First-principles data

At the rev-vdW-DF2 level, the reaction MoH2Cp2* → MoHCp2* + H* on Si-terminated tetragonal MoSi2(112) precovered with 15.7 Si per nm² (simulation cell of 1.65 nm² in the surface plane) (remark: the surface itself rearranges; the layer rearranges into a lower form than its reference; the search may have missed a lower arrangement of the layer; the layer is metastable) shows a transition-state imaginary-mode wavenumber with immobile slab atoms, sign dropped of 792 cm^-1 and a Bader charge on the adsorbate in the transition state (net) of -0.03 e. According to DD-r²SCAN, the H_i–Si_N complex in β-trisilicon tetranitride (N site in a shell of 3 Si, mean radius 1.73 Å, charge states +2 and +1 with net moments of 0 μB and 1 μB respectively, the +1 state being metastable) (remark: one charge is never the lowest (negative U); the pair isn't bound at some charges; such barriers missed their lab check, and real ones can be far lower) has a Marcus activation energy for electron capture by the defect in charge state +2 of 0.86 eV, a classical h⁺ capture barrier (CCD curve crossing, q_initial = +1) of 1.05 eV and a Marcus activation energy for hole capture by the defect in charge state +1 of 0.82 eV. At the r²SCAN+rVV10 level, a Ta atom (in C6H19N3OTa; bonded to O and 3 N, and to 2 O of the surface) of the adsorbed product of the step O-Ta(NMe2)4* + H2O → O-Ta(NMe2)3(OH)* + HNMe2 (earlier: Ta(NMe2)5 binds at O-H and loses NMe2 as HNMe2) on hydroxylated monoclinic HfO2(-111), with 2.3 terminal OH and 2.3 bridging OH per nm² (coverage 0.76 per nm²) (remark: the product may have lower forms) shows a bond distance R(Ta–O) of 1.98 angstrom, a minimum Ta–N bond length of 2.00 angstrom, a longest Ta-N bond distance of 2.18 angstrom, a closest Ta–O contact distance to the surface of 2.01 angstrom, a longest adsorbate–surface Ta–O bond of 2.16 angstrom and a vertical distance above the highest heavy atom of the adsorbate-free surface of 0.7 angstrom. At the HSE06 ΔSCF on r²SCAN geometries level, an In atom (neighbours O at 2.09, 2.09, 2.14, 2.18 and 2.21 Å; nearest metal Ga at 3.25 Å; 2.48 Å from the defect) at interstitial H (charge +1; as a hydroxyl; nearest metals Zn at 2.4 Å, In at 2.5 Å, Zn at 2.6 Å, Ga at 2.8 Å and Zn at 3.5 Å) in a-In–Ga–Zn–O with cation ratio In:Ga:Zn = 1:3:2 (remark: not checked against measurements; a learned potential made the glass; without the cell's charged background, about 0.2 eV higher per unit of positive charge) shows an EB(In 3d) − ⟨EB(In 3d, defect-free film)⟩ of 0.40 eV.